Calculated properties

| Crystal | Symmetry | Functional | Remark | Excess enthalpy over a mechanical mixture of I-42d MgGeP2 and I-42d MgGeN2 [meV per atom] |
|---|---|---|---|---|
| Mg2Ge2P3N | C2 | LDA | doubtful: it includes the strain energy of another functional's geometry | 65.14 |